Computed values

## BaPbCa<sub>2</sub>SbBiS (I4mm)
LDA results
orientationally averaged effective hole mass (harmonic average): 0.249 m_0

## Ti<sub>8</sub>In(100) slab (I4/mmm), 8.9 Å film
HSE06 results
theoretical band gap E<sub>g</sub>: 0.00 eV

## Sn<sub>2</sub>GeC (C2/m)
SG4 results
remark: doubtful: it includes the strain energy of another functional's geometry
ΔH<sub>f</sub>: 0.52 eV/atom

## IrSnSe (P2<sub>1</sub>/c)
GGA-PBEsol results
ΔH<sub>f</sub>: -0.44 eV/atom

## ScSe2 (P-1), sheet, 1 layer
vdW-DF3-opt2 results
theoretical band gap E<sub>g</sub>: 1.64 eV

## Hf3Zr2N5 (I4/mmm), O substituting for N (next to 1 Hf and 5 Zr), 1 in 25
r²SCAN+D3(BJ) results
electronic density of states near the Fermi level (within about 0.4 eV): 0.314 states/eV per atom

## CdZn<sub>5</sub>S<sub>5</sub>Se (R3), neutral Se on the S site (Se<sub>S</sub>) (site 3 of 3), 48-atom cell
HLE16 results
theoretical largest E<sub>g</sub> near the Fermi energy: 3.199 eV
theoretical occupied-unoccupied gap: 3.199 eV

## MgHf<sub>12</sub>In<sub>3</sub> (P4/mmm), Zr dopant on a Hf site (Zr<sub>Hf</sub>) (site 4 of 5), 8.33% Zr
HSE03 results
electronic density of states near the Fermi level (within about 0.4 eV): 0.738 states/eV per atom

## Pd<sub>2</sub>BiO<sub>4</sub> (P-1), Pb dopant on a Pd site (Pb<sub>Pd</sub>) (site 3 of 4), 1 in 8
r²SCAN+SOC results
electronic density of states near the Fermi level (within about 0.4 eV): 0.164 states/eV per atom

## Ta<sub>3</sub>W<sub>2</sub> (I4/mmm), Re dopant on a W site (Re<sub>W</sub>), 1 in 10
HSE12s results
electronic density of states near the Fermi level (within about 0.4 eV): 0.742 states/eV per atom

## BeCd<sub>2</sub>SeTe<sub>2</sub> (I-4m2)
PET-OMat-S (machine-learned potential) results
mean atomic volume: 29.3 Å3/atom

## Pt5NiGeSi2 (Amm2), (010) surface, 11.5 Å film
HISS results
remark: doubtful: it includes the strain energy of another functional's geometry
surface formation energy: 1.76 J/m^2

## Sr<sub>2</sub>In<sub>3</sub> (Fdd2), neutral In vacancy (V<sub>In</sub>) (10-fold site), 30-atom cell
r²SCAN results
average outward relaxation of the first-neighbor shell around the defect: 0.012 Å
maximum host-atom displacement Δr<sub>max</sub>: 0.138 Å

## TaMoCo5Al (Amm2), neutral Al-on-Co antisite (site 3 of 3), 32-atom cell
HSE06 results
electronic density of states near the Fermi level (within about 0.4 eV): 0.486 states/eV per atom

## SrMoF<sub>6</sub> (Fm-3m)
GGA-PBEsol results
electronic density of states near the Fermi level (within about 0.4 eV): 0.516 states/eV per atom
spin polarization near E<sub>F</sub>: 100 %
maximum local spin moment: 1.234 μ_B

## Au<sub>6</sub>Ag<sub>2</sub>Zn<sub>3</sub>(100) slab (C2/m), 9.2 Å film
r²SCAN results
remark: doubtful
electronic density of states near the Fermi level (within about 0.2 eV): 0.331 states/eV per atom